Calculated properties

According to transition-state theory on r2SCAN+rVV10, the reaction MoO2Cl2 → MoO2Cl* + Cl* at a full inhibitor layer of aniline (bound by aniline → C6H6N* + H*; 1.7 per nm²), less one molecule per cell, on bare noncrystalline HfO2 (1.19 nm² periodic slab, gas held at 10 Pa) (remark: not checked against measurements; an upper limit; one patch of a glass that a learned potential made; the reference layer relaxed to a lower form; with estimated vibrations) has a decadic logarithm of the reaction probability per incident molecule at 400 °C of 0.0.